Computed values

Formula; Symmetry; Theory; Result
Au5Sr; F-43m; DFT-r2SCAN; "mean Bader basin volume (Sr) 16.8 Å³; mean Bader basin volume (Au) 21.2 Å³"
ZnScVO4; C2/m; r2SCAN+U; electron effective mass 2.30 electron masses
Ga2Ca2Sr; P4/mbm; DFT-r2SCAN; formation energy -0.37 eV per atom
Ti2Eu2SrO7; I4/mmm; r2SCAN shifted to the HSE06 gap; "refractive index at long wavelengths 3.55; electronic permittivity 12.6; refractive index at 589 nm 1.46; birefringence at long wavelengths 0.529; birefringence at 589 nm 0.513; onset of direct absorption at 1 per μm 0.77 eV"